crystal  symmetry  case  theory  result
Hf2SiO6  P2/c, No. 13  -  r2SCAN meta-GGA  D_calc 7.53 g/cm^3; decomposition energy (negative if stable) 33 meV per atom; E_coh 7.36 eV/atom
PbTlYb3Pm3N2  R-3m, No. 166  -  r2SCAN+rVV10  D_calc 10.03 g/cm^3; electronic density of states at the Fermi level N(EF) 1.008 per eV per atom
TiNiTe4  P4/nbm, No. 125  -  r2SCAN+rVV10  D_calc 6.53 g/cm^3; decomposition energy (negative if stable) 272 meV per atom; E_coh 3.57 eV/atom; electronic density of states at the Fermi level N(EF) 0.36 per eV per atom
MoCu4O5  P2, No. 3  spin polarization neglected  r2SCAN meta-GGA  D_calc 5.47 g/cm^3; E_coh 4.65 eV/atom
lithium pertechnetate  Cmcm, No. 63  -  r2SCAN meta-GGA  D_calc 3.58 g/cm^3; decomposition energy (negative if stable) 6 meV per atom; E_coh 4.99 eV/atom
SnBaTl8Te6  I4/m, No. 87  -  r2SCAN+rVV10  D_calc 8.23 g/cm^3; decomposition energy (negative if stable) 2 meV per atom; E_coh 3.03 eV/atom
Ni5Co4  I4/mmm, No. 139  -  r2SCAN meta-GGA  D_calc 9.23 g/cm^3; decomposition energy (negative if stable) 25 meV per atom; E_coh 4.68 eV/atom; electronic density of states at the Fermi level N(EF) 1.11 per eV per atom
AlSi  P2/m  -  r2SCAN meta-GGA  D_calc 2.49 g/cm^3; decomposition energy (negative if stable) 97 meV per atom; E_coh 4.03 eV/atom; electronic density of states at the Fermi level N(EF) 0.24 per eV per atom